Computed values

| Formula | Case | Method | Remark | Result |
|---|---|---|---|---|
| amorphous HfO2 with 6.7 OH/nm² | reaction O-H* + Hf(NMe2)4 → O-Hf(NMe2)3* + HNMe2 (Hf(NMe2)4 = tetrakis(dimethylamido)hafnium) at a full inhibitor layer of (dimethylamino)dimethyl(3,3,3-trifluoropropyl)silane (bound by SiMe2(C2H4CF3)(NMe2) + H* → SiC5H10F3* + C2H7N; 1.7 per nm²), less one molecule per cell,, 1.19 nm² surface unit cell | HSE06-D3(BJ)//r²SCAN+rVV10 | not checked against measurements; one patch of a glass that a learned potential made | reaction energy to the adsorbed products, relative to the separated reactants -1.46 eV; overall reaction energy, separated reactants to separated products -2.10 eV |
| pristine TiN(100) | reaction RuO4 → RuO3* + O* at a full inhibitor layer of 1-hexyne (bound by BuCCH → C6H9* + ½ H2; 5.6 per nm²), less one molecule per cell,, 1.78 nm² surface unit cell | rev-vdW-DF2//r²SCAN+rVV10 | not checked against measurements; a surface atom is drawn up, over an unknown barrier; its electronic state is in doubt; other bonds change too; the inhibitors move aside, over an unknown barrier | reaction energy to the adsorbed products, relative to the separated reactants -5.29 eV |